We ran RPBE on a Ru dopant on a Zr site (Ru_Zr) in B1 zirconium mononitride (remark: not checked against measurements) and found that its defect relaxation volume is -3.7 Å3, its formation energy sensitivity to equibiaxial tensile strain in the (001) plane, ∂E_form/∂ε is 86 meV/% and its strain coefficient of the formation energy for uniaxial stress along [100], tension positive is 35 meV/%.

We ran PBEsol on a Ge-vacancy complex (Ge_Al–Vac_Al) in Al (aluminum) (space group Fm3̄m) (at the energy minimum of the migration path) (remark: this method missed its lab check) and found that its defect relaxation volume is -4.0 Å3.

When a defect pair of an In dopant on a Sn site and a H interstitial defect (In_Sn–Hᵢ) in rutile stannic oxide (global-minimum configuration found for each charge state) is calculated with DD-r2SCAN (remark: not checked against measurements), the Ω_rel at q = 0 is 5.9 Å3, the slope of the defect formation energy versus biaxial strain in the (001) plane (tensile positive) for charge state 0 is -109 meV/%, the strain derivative of the defect formation energy for uniaxial stress along [100] (tensile strain positive), charge state 0, minimum over defect orientations is -48 meV/% and the highest slope of formation energy vs. tensile strain among defect orientations, uniaxial stress along [100], charge 0 is 4 meV/%.

We ran r2SCAN on a Sc dopant on a Ti site (Sc_Ti) in osbornite (titanium mononitride) (remark: not checked against measurements) and found that its defect relaxation volume is 3.1 Å3, its formation energy sensitivity to equibiaxial tensile strain in the (001) plane, ∂E_form/∂ε is -91 meV/% and its strain coefficient of the formation energy for uniaxial stress along [100], tension positive is -37 meV/%.